Calculated properties

O1-NiO2 (P-3m1), neutral Ni vacancy, 27-atom cell; r2SCAN+rVV10; total magnetic moment per cell: 4 Bohr magnetons; maximum atom-resolved spin moment: 0.556 Bohr magnetons
LuYAl2O6 (lutetium yttrium aluminum oxide) (Imm2), V_{Al}⁰ center, 40-atom cell; r2SCAN+rVV10; total magnetic moment per cell: 3 Bohr magnetons; maximum atom-resolved spin moment: 0.487 Bohr magnetons
In2AlAs3 (P3m1), neutral As vacancy (next to 3 Al and 1 In), 24-atom cell; hybrid DFT (HSE06) (remark: doubtful); total magnetic moment per cell: 0.500 Bohr magnetons; maximum atom-resolved spin moment: 0.032 Bohr magnetons
B1 sodium hydride, Sn_{Na} center, 1 in 16; DFT-PBE; total magnetic moment per cell: 1 Bohr magnetons; maximum atom-resolved spin moment: 0.294 Bohr magnetons
HfTiO4 (hafnium titanate) (Pmc21), In_{Ti} center, 1 in 4; DFT-PBEsol; total magnetic moment per cell: 0.999 Bohr magnetons; maximum atom-resolved spin moment: 0.276 Bohr magnetons
β-silicon nitride, V_{Si}⁰ center, 42-atom cell; PBE+D3(BJ) (remark: doubtful: the moment doesn't fit the electron count, so bands are partly filled on this k-mesh); total magnetic moment per cell: 3.834 Bohr magnetons; maximum atom-resolved spin moment: 0.669 Bohr magnetons
MgScGaO4 (magnesium scandium gallium oxide) (R3m), V_{Sc}⁰ center, 28-atom cell; DFT-PBEsol; total magnetic moment per cell: 3.001 Bohr magnetons; maximum atom-resolved spin moment: 0.517 Bohr magnetons
Al4SeS3 (P3m1), V_{Al}⁰ center (site 3 of 4), 32-atom cell; PBEsol+D3 (remark: doubtful); total magnetic moment per cell: 0.000 Bohr magnetons; maximum atom-resolved spin moment: 0.000 Bohr magnetons
baddeleyite-type hafnium oxide, N_{O} center (4-fold site), 12.5% N; WC; total magnetic moment per cell: 1 Bohr magnetons; maximum atom-resolved spin moment: 0.228 Bohr magnetons
Ba2ZrHfO6 (barium zirconium hafnium oxide) (P4/mmm), Cl_{O} center (next to 1 Hf and 1 Zr), 16.7% Cl; HSE03 (remark: doubtful); total magnetic moment per cell: 0.111 Bohr magnetons; maximum atom-resolved spin moment: 0.019 Bohr magnetons
MnSe (manganese selenide) (R-3m), I_{Se} center, 1 in 14; DFT-PBE (remark: doubtful); total magnetic moment per cell: 0.002 Bohr magnetons; maximum atom-resolved spin moment: 4.146 Bohr magnetons
Sn3Ge2SiN8 (Pm), C_{N} center (site 8 of 8), 12.5% C; revPBE+D3(BJ); total magnetic moment per cell: 1 Bohr magnetons; maximum atom-resolved spin moment: 0.232 Bohr magnetons
InGa2P3 (indium gallium phosphide) (I-4m2), Pb_{In} center, 1 in 5; r2SCAN+rVV10; total magnetic moment per cell: 1 Bohr magnetons; maximum atom-resolved spin moment: 0.099 Bohr magnetons
HfSi3O8 (P2), neutral Si vacancy (site 3 of 3), 24-atom cell; WC; total magnetic moment per cell: 4 Bohr magnetons; maximum atom-resolved spin moment: 0.415 Bohr magnetons
ScAlO3 (scandium aluminate) (R3c), Zr_{Al} center, 12.5% Zr; DFT-PBEsol; total magnetic moment per cell: 1 Bohr magnetons; maximum atom-resolved spin moment: 0.163 Bohr magnetons
BaPbS2 (barium lead sulfide) (R-3m), Sb_{S} center, 1 in 14; DFT-PBE; total magnetic moment per cell: 0.998 Bohr magnetons; maximum atom-resolved spin moment: 0.510 Bohr magnetons
La2NCl3 (Ibam), neutral N interstitial, 24-atom cell; DFT-PBEsol; total magnetic moment per cell: 1 Bohr magnetons; maximum atom-resolved spin moment: 0.262 Bohr magnetons
3C-silicon carbide, N_{C} center, 1 in 27; DFT-PBE (remark: doubtful); total magnetic moment per cell: 0.002 Bohr magnetons; maximum atom-resolved spin moment: 0.000 Bohr magnetons
NaLiTa2O4 (sodium lithium tantalum oxide) (P-3m1), Na_{Ta}⁰ center, under -0.8% of biaxial strain in the (0001) plane, 32-atom cell; DFT (r2SCAN); total magnetic moment per cell: 2.021 Bohr magnetons; maximum atom-resolved spin moment: 0.391 Bohr magnetons
Ga2AlAs3 (gallium aluminum arsenide) (Cm), V_{Al}⁰ center, 30-atom cell; DFT-PBEsol; total magnetic moment per cell: 0.977 Bohr magnetons; maximum atom-resolved spin moment: 0.111 Bohr magnetons
ε-gallium telluride, Ge_{Ga} center (site 1 of 2), 1 in 16; PBE+D3(BJ) (remark: doubtful: the moment doesn't fit the electron count, so bands are partly filled on this k-mesh); total magnetic moment per cell: 0.712 Bohr magnetons; maximum atom-resolved spin moment: 0.061 Bohr magnetons
hexagonal Li3P (P63/mmc), S substituting for P, 1 in 6; DFT (r2SCAN) (remark: doubtful: the moment doesn't fit the electron count, so bands are partly filled on this k-mesh); total magnetic moment per cell: 0.849 Bohr magnetons; maximum atom-resolved spin moment: 0.011 Bohr magnetons
vacancy-ordered double perovskite rubidium hexabromostannate (Fm-3m), Br_{i}⁰ center, 36-atom cell; DFT-PBE (remark: doubtful: the cell's symmetry or starting geometry may have kept it from a lower structure); total magnetic moment per cell: 1 Bohr magnetons; maximum atom-resolved spin moment: 0.293 Bohr magnetons
zinc-blende GaN (F-43m), neutral Ga vacancy, 32-atom cell; DFT (r2SCAN); total magnetic moment per cell: 3 Bohr magnetons; maximum atom-resolved spin moment: 0.503 Bohr magnetons